PET-OMAD-S (machine-learned potential) run on Cu₂CdSiSe₂Te₂ in Fmm2 finished: isotropic shear modulus μ (Hill approximation) = 21.41 GPa, Hill Young's modulus E_H = 57.32 GPa, Poisson's ratio (Hill) = 0.339, speed of sound (longitudinal, polycrystalline) = 3.907 km s⁻¹, v_t (polycrystal) = 1.931 km s⁻¹, Debye temperature from elastic wave velocities = 221.9 K
HISS run on HfTiSe₄ in C2/m, in the HfSnSe₄ lattice finished: theoretical E_gap = 1.14 eV
HSE06 run on NbO in Pm3̄m, (110) biaxial strain, ε = +3% (remark: without LO-TO splitting) finished: highest optical phonon frequency at Γ = 484 cm-1
PET-OMAD-S (machine-learned potential) run on TiMo₂TaSi₄ in Pmm2, -3% axial strain in the [010] direction finished: lowest optical-branch frequency at the BZ center (negative for an imaginary mode) = 62.60 cm-1